Computed values

OH/H-terminated Si(100)-(2×1) (one of each per dimer, all OH on the same side of the dimer row), band of the rock of CH3 bonded to C (mixed with the rock of CH3 bonded to N; C-C stretch of CH3 bonded to C; the highest in wavenumber of 3 such; 4 modes per cell) at the reacting site after the step O-H* + Hf(NEtMe)4 → O-Hf(NEtMe)3* + HNEtMe, 1.2 nm² per periodic cell
functional: rev-vdW-DF2
remark: the product may have lower forms
intensity-weighted average harmonic wavenumber: 1057 cm⁻¹

β-Si3N4, N self-interstitial (N_i), charge -3, atom: N with 2 Si at 1.64 Å, 4.4 Å from the defect
functional: DFT-r2SCAN
ground-state q_Bader(N): -2.21 e
defect-induced change in the Bader charge on nitrogen: 0.10 e

pristine Co(0001), surface Co atom (bonded to 9 Co, and to S of the adsorbate; 0.1 Å above the adsorbate-free surface's top heavy atom; one of 2 alike) beside the adsorbed product of the step EtSH → SEt* + H* (EtSH dissociates at a bond to H), coverage 1.19 × 10¹⁴ cm⁻²
functional: r2SCAN ΔSCF on r2SCAN+rVV10 geometries
remark: its lab check passed, but had no case like this; its calibration, in a metal, may not carry over; the product may have lower forms; about the mean of a spin-split line
Co 2p3/2 core-level binding energy relative to E_F (calibrated against one experimental peak): 778.31 eV

aqueous cleavage of the Sn-O bond of Sn(CH3)(OH)2-OSn(OH)2CH3 (a cluster model of a tin-oxo resist) by Cl⁻, 3 extra explicit H2O, [etchant] = 1 M, incoming ligand coordinates to the metal first
functional: r2SCAN-D4/SMD//B3LYP-D4
remark: this method missed its lab check; the change with temperature is unreliable; the metal has fewer neighbors than in many solids, so may react far more easily than its film; the metal may hold too few waters; ωB97M-V's barriers on metals are below measured ones; forms with a further bridge, which can be much lower, were left out
lg(k/s⁻¹) per bond from Eyring theory at 80 °C and c(etchant) = 1 mol/L: 8.1